DFT results

With hybrid DFT (HSE06), we obtain for a F–Li defect pair (F_{O}–Li_{Zn}) in IGZO (InGaZnO4) [P2/m] (Ga and Zn ordered in rows, charge +2, spin 1, on the O site with 3 In and 1 Zn at a mean 2.12 Å, about C1 symmetry, nucleus: Zn with 4 O at 1.93 to 1.99 Å, 2.55 Å from the atom with the most spin) (remark: the isotropic part lacks core polarization) a principal ⁶⁷Zn hyperfine value (smallest in size) of -7.11 MHz, a principal ⁶⁷Zn hyperfine value (middle in size) of -9.74 MHz and a principal ⁶⁷Zn hyperfine value (largest in size) of -10.2 MHz.
With r²SCAN + Boltzmann transport with a constant mean free path, we obtain for intermetallic BaPtIn2 [Cmcm] (DFT-r2SCAN optimised structure, a_0 < c_0 < b_0) (remark: not checked against measurements) a transverse orbital magnetoresistance Δρ/ρ (averaged over three axes, with field times mean free path at 100 T nm) of 1.5 %, a transverse orbital magnetoresistance Δρ/ρ (averaged over three axes, with field times mean free path at 1000 T nm) of 37 %, a longitudinal orbital magnetoresistance Δρ/ρ (averaged over three axes, with field times mean free path at 100 T nm) of 0.49 % and a longitudinal orbital magnetoresistance Δρ/ρ (averaged over three axes, with field times mean free path at 1000 T nm) of 12 %.
Calculations on gas-phase cleavage of TiCl2(OH)⁺ into TiCl2 and OH with charge retention on OH with ωB97M-V//ωB97X-D3(BJ) (remark: not checked against measurements) yield a dissociation energy at 0 K of 9.16 eV.
Calculations on XeF2 adsorption on chlorinated rutile-phase TiO2(110) (2.6 Cl_t and 2.6 Cl_br per nm²) (non-dissociative adsorption, θ = 0.87 nm⁻²) with r²SCAN+rVV10 (remark: not checked against measurements; depends on the slab's thickness; at best metastable, as a reacted form is lower in r2SCAN+rVV10) yield an adsorption energy (negative if bound) of -1.09 eV.
Calculations on the reaction Al(CH3)2Cl* → Al(CH3)2* + Cl* on Al-terminated θ-CuAl2(001) with RPBE//rev-vdW-DF2 (remark: this method puts whole depositions too far uphill) yield a reaction energy (each species adsorbed separately) of 0.33 eV.
With scalar-relativistic ωB97M-V, we obtain for a pair of neutral Ne and Pd atoms in vacuum (lowest electronic state found, classical scattering, repulsive part of the potential, vs. center-of-mass energy) (remark: not checked against measurements) a momentum-transfer cross section (at 100 eV) of 3.20 Å², a momentum-transfer cross section (at 300 eV) of 1.88 Å², a momentum-transfer cross section (at 1000 eV) of 0.942 Å² and a momentum-transfer cross section (at 3000 eV) of 0.443 Å².
With ωB97M-V/SMD//B3LYP-D4 with 12 explicit outer waters plus a DLPNO-CCSD(T) correction found without them, we obtain for the reaction [TaO(OH)3(H2O)2] + NO3⁻ + H⁺ ⇌ [Ta(NO3)(OH)4(H2O)] + H2O in aqueous solution (ligand, in any protonation state: nitrate) (remark: not checked against measurements, and ωB97M-V/SMD's mean absolute error on binding constants is 1.8 log units) a log10 of the equilibrium constant at 25 °C of -1.0.
With HSE06 on r²SCAN geometries, we obtain for an In atom (neighbours O at 2.05, 2.06, 2.14, 2.23 and 2.25 Å; nearest metal Zn at 3.09 Å; 4.46 Å from the defect) at an O vacancy holding two H (charge +1; as two H on metals; the missing O was bonded to 2 In and 1 Zn; nearest metals Zn at 1.8 Å, In at 2.1 Å, In at 2.2 Å, In at 3.2 Å and In at 3.4 Å) in amorphous indium zinc oxide with an atomic In:Zn ratio of 1:1 (remark: a learned potential made the glass; the structure isn't a minimum in HSE06; this method's Ga and In couplings were 30 to 70% too small in two measured radicals; the isotropic part lacks core polarization; this form is never the stable one in HSE06) an isotropic ¹¹⁵In hyperfine coupling of -44.0 MHz, a principal ¹¹⁵In hyperfine value (smallest in size) of -42.7 MHz, a principal ¹¹⁵In hyperfine value (middle in size) of -44.5 MHz and a principal ¹¹⁵In hyperfine value (largest in size) of -44.8 MHz.
With optB88-vdW//rev-vdW-DF2, we obtain for the reaction CH2NCHC* → CHNCHC* + H* on Co/Si-terminated CoSi(100) (remark: not checked against measurements) a reaction energy (each species adsorbed separately) of 0.24 eV.
Calculations on the gas-phase reaction Al(NEtMe)3 + H2S → Al(NEtMe)2(SH) + HNEtMe with ωB97M-V//PBE0-D3(BJ) (remark: not checked against measurements) yield a reaction enthalpy at 298 K of -30.3 kJ/mol, a Gibbs energy of reaction at 298 K and 1 bar of -40 kJ/mol, a Gibbs energy of reaction at 500 K and 1 bar of -48 kJ/mol and a Gibbs energy of reaction at 700 K and 1 bar of -57 kJ/mol.
Calculations on the formation of [Cu(C2H3N3)(H2O)2]⁺ from [Cu(H2O)4]⁺ and C2H3N3 in water with loss of 2 H2O (ligand, in any protonation state: 1,2,3-triazole) with PBE0-D3(BJ)/SMD//B3LYP-D4 with no outer waters (remark: the same calculation in ωB97M-V/SMD missed its lab check; the method's mean absolute error on like measurements is 8.8 log units) yield a log10 of the binding constant at 25 °C of 6.1.
Calculations on Sn_i in amorphous InGaZnO4 (electron chemical potential at midgap) with PBEsol on r²SCAN geometries (remark: not checked against measurements; a learned potential made the glass) yield a most stable charge state of 4 e.
Calculations on the reaction Y(hfac)* + 2 F* → Y vacancy + YF2(hfac)(g) at a top Y atom (originally bonded to 8 F) on YF3(010) (1.66 nm² cell) with RPBE//r²SCAN+rVV10 (remark: not checked against measurements) yield a desorption energy of the etch product of 2.06 eV.
Calculations on Si–Si bond breaking by F⁻ attack on SiH2(SiH3)-SiH3 in water (cluster model for Si) (1 further explicit water, etchant at 1 mol/L, associative path) with ωB97M-V/C-PCM//B3LYP-D4 (remark: this method missed its lab check; the change with temperature is unreliable; rough, as its top isn't a saddle; with so few waters the separated reactants lie too high, so the etchant seems too reactive) yield a log10 of the Eyring rate per bond in s⁻¹ (80 °C, 1 mol/L of etchant) of 3.8.
Calculations on the gas-phase reaction Ru(cyclo[CHCHCHCHN])(EtCp) + SiH(NH2)3 → RuH(cyclo[CHCHCHCHN]) + Si(NH2)3(cyclo[C(CH2CH3)CHCHCHCH]) (second reactant: a molecular model of a hydride on nitride; surface modeled: silicon nitride) with ωB97X-D3(BJ) (remark: another of the model's groups binds in the highest saddle, which may lie too low) yield an activation entropy at 298 K and 1 bar (from separated reactants, singlet path) of -212.6 J/(mol K) and a zero-point contribution to the activation enthalpy (from separated reactants, singlet path) of 6.7 kJ/mol.
With HSE06//r²SCAN+rVV10, we obtain for an individual copper atom adsorbed on Si(111) whose outermost atoms are each terminated by one fluorine atom (remark: the same calculation in r2SCAN+rVV10 missed its lab check on barriers; the adatom is metastable, as it's lower once it enters or rearranges the surface; the program warned about an electronic state; may depend on the cell and k-mesh; an idealized termination) a hopping diffusion barrier in the easiest direction of 0.040 eV.
Calculations on V_O near the a-SiO2/a-InGaZnO4 interface, model 2 (2.1 Å into the amorphous InGaZnO4 from interface 2, total charge 0, reaction: the O vacancy + H2 → 2 H on its cations) with r²SCAN+rVV10 (remark: one path at one site in one model; the H2 is bound to the site; a lower spin state wasn't relaxed; not checked against measurements) yield an energy of the transition state relative to the neutral site alone and H2 in the gas of 1.03 eV.
Calculations on a Zn atom (bonded to 4 O; 2.47 Å from the defect) at an O vacancy holding two H (charge +2; as one H on metal and a hydroxyl; the missing O was bonded to 2 In and 2 Zn; nearest metals Zn at 2.0 Å, In at 2.1 Å, In at 2.6 Å, Zn at 3.0 Å and Zn at 3.0 Å) in amorphous indium zinc oxide with an atomic In:Zn ratio of 1:2 with DFT (r2SCAN) (remark: not checked against measurements; a learned potential made the glass; without the cell's charged background, about 0.2 eV higher per unit of positive charge; with the core hole its sign may differ) yield an initial-state Zn 1s binding-energy shift (relative to its element's mean in the defect-free film) of 0.67 eV and an initial-state Zn 1s binding-energy shift (relative to the same atom without the defect) of 0.04 eV.
Calculations on the gas-phase reaction HfCl3(OPh) → HfCl3 + OPh with a collision-limit estimate on ωB97M-V//PBE0-D3(BJ) (remark: not checked against measurements) yield a log10 of an upper bound on the high-pressure rate constant in s⁻¹ (200 °C) of -29.8, a log10 of an upper bound on the high-pressure rate constant in s⁻¹ (300 °C) of -21.4 and a log10 of an upper bound on the high-pressure rate constant in s⁻¹ (400 °C) of -15.5.
With optB88-vdW//r²SCAN+rVV10, we obtain for bis(cyclopentadienyl)ruthenium adsorbed on H-terminated 4H-SiC(0001) (one H per surface Si atom) (cell footprint 0.98 nm²) (remark: not checked against measurements; on the hexagonally stacked one of this polytype's two terraces) a molecular adsorption energy (negative if bound) of -0.52 eV.
With transition-state theory on PBEsol, we obtain for a homoepitaxial Rh adatom on Rh(110) (remark: the same calculation in r2SCAN+rVV10 missed its lab check on barriers; functionals disagree on its spin; the prefactor is assumed, and may be tenfold off) a rate per path of exchange with a surface atom (25 °C) of 0.0021 s⁻¹, a rate per path of exchange with a surface atom (100 °C) of 2.0 s⁻¹, a rate per path of exchange with a surface atom (250 °C) of 4900 s⁻¹ and a rate per path of exchange with a surface atom (400 °C) of 380000 s⁻¹.
With CCSD(T)//PBE0-D3(BJ), we obtain for the gas-phase reaction GaH2(OiPr) → GaH + iPrOH (remark: not checked against measurements) an activation enthalpy at 298 K (one step) of 233.6 kJ/mol.
With DFT (r2SCAN), we obtain for a Zn atom (bonded to 5 O at 1.98 to 2.34 Å) in amorphous 1:3:6 indium-gallium-zinc oxide (defect-free quenched configuration #2) (remark: such values missed their lab check; a learned potential made the glass) a quadrupole coupling C_Q of ⁶⁷Zn of -25.7 MHz and a field-gradient asymmetry η of 0.75.
Calculations on on Mo(110), the step Mo(cyclo-C(CH2)CHCHCHCHCH)(a) → Mo(a) + cyclo-C(CH2)CHCHCHCHCH(a) with harmonic transition-state theory on r²SCAN+rVV10//rev-vdW-DF2 (remark: the same calculation in rev-vdW-DF2 missed its lab check on barriers) yield a log10 of the forward rate constant in s⁻¹ (200 °C) of 5.8, a log10 of the forward rate constant in s⁻¹ (300 °C) of 7.0, a log10 of the forward rate constant in s⁻¹ (400 °C) of 7.9 and a log10 of the backward rate constant in s⁻¹ (300 °C, per site at unit coverages) of 6.2.
With transition-state theory on optB88-vdW//r²SCAN+rVV10, we obtain for the reaction MoO2Cl2 → MoOCl2* + O* on TiC (100), bare (surface cell area 1.21 nm², p = 10 Pa) (remark: r2SCAN+rVV10 missed its lab check on sticking probabilities; a higher saddle may lie on the way; a structure isn't fully relaxed; the product can fall back, so it assumes a further step that takes 1 s; with estimated vibrations) a log10 of the net rate per site in s⁻¹, ignoring competing reactions (150 °C) of -13.6, a log10 of the net rate per site in s⁻¹, ignoring competing reactions (250 °C) of -10.7, a log10 of the net rate per site in s⁻¹, ignoring competing reactions (350 °C) of -8.8 and a log10 of the net rate per site in s⁻¹, ignoring competing reactions (450 °C) of -7.3.
Calculations on CF3OCH3 → CF3 + OCH3 (gas phase) (parent molecule: methyl trifluoromethyl ether) with ωB97M-V//ωB97X-D3(BJ) (remark: not checked against measurements) yield a bond dissociation energy at 0 K of 4.46 eV.
With DFT-PBEsol, we obtain for a C interstitial (C_{i}) in boron nitride (BN) [F-43m] (q = +1, spin S = 1/2) (remark: from a small supercell, whose images affect the defect strongly) an on-site force constant of C (softest direction) of 17.7 eV/Å², an on-site force constant of C (intermediate direction) of 39.9 eV/Å² and an on-site force constant of C (stiffest direction) of 85.1 eV/Å².
Calculations on Cl substituting for Ti at the (011) twin boundary in C54 TiSi2 (one solute atom per 1.13 nm², with a the shortest axis and c the longest) with RPBE (remark: not checked against measurements) yield a Rice-Wang change in the work of separation per solute atom (negative if embrittling) (solute at its most stable site on either fracture surface) of -4.58 eV.
Calculations on the reaction O-SiHCl2* + H → O-SiCl2* + H2 (hydrogen abstraction by a radical; following O-H* + SiHCl3 → O-SiHCl2* + HCl; the grafted Si is bonded to one O of the surface) on OH-terminated α-cristobalite SiO2(101) with 4.9 OH nm⁻² as single silanols (calculated in a cell of 1.63 square nanometers) with r²SCAN+rVV10 (remark: not checked against measurements; no other adsorption site was searched) yield an adsorption energy before reaction (negative if bound) of -0.02 eV.
With rev-vdW-DF2, we obtain for the reaction CCHCHCC* → CHCHCC* + C* on Mo/N-terminated β-Mo2N(001) (remark: not checked against measurements) a reaction energy (each species adsorbed separately) of -0.51 eV.
With harmonic transition-state theory on rev-vdW-DF2, we obtain for the reaction Ru(hfac)2* + O* → Ru(hfac)* + CF3C(O)2CHC(CF3)O* on Ru(0001) (hfac: hexafluoroacetylacetonate) (remark: this method missed its lab check on barriers; close to its periodic image, so may depend on the cell's size; only an estimate, as no saddle converged) a log10 of the forward rate constant in s⁻¹ (200 °C, per site at unit coverages) of -20.5, a log10 of the forward rate constant in s⁻¹ (300 °C, per site at unit coverages) of -14.4, a log10 of the forward rate constant in s⁻¹ (400 °C, per site at unit coverages) of -10.1 and a log10 of the backward rate constant in s⁻¹ (300 °C, per site at unit coverages) of -0.9.
Calculations on the etch step (*Ge)(*Si)SiCl2 + Cl(g) → (*Si)SiCl3 + *Ge• (Cl• breaking the Si-Ge back bond, from the Si side; once the site has reacted with 1 Cl2) on Si0.5Ge0.5(100)(2×1) with one Cl per dimer atom (simulation cell with a 1.22 nm² cross-section parallel to the surface) with r²SCAN+rVV10 (remark: includes the strain of a crowded layer; its electronic state is in doubt; one random arrangement of the alloy; the saddle covers only a later part of the step) yield a zero-point correction to the activation barrier (from the start of the path) of 0.00 eV.